Simulation summary

MoGeSi(100) (Cmmm) (4.6 Å thin film) was studied in DFT-PBE, where its density of states within about 0.2 eV of the Fermi level equals 0.659 states/eV per atom.
Within DFT-PBEsol, wurtzite SnC (P63mc) is found to have a calculated band gap of 0.99 eV.